{"formula": "gas-phase dissociative ionization e⁻ + nPrCHO → nPr + HCO⁺ + 2 e⁻", "case": "parent molecule: butanal", "xc": "PBE0-D3(BJ)//ωB97X-D3(BJ)", "thermochemical threshold energy at 0 K [eV]": 11.88}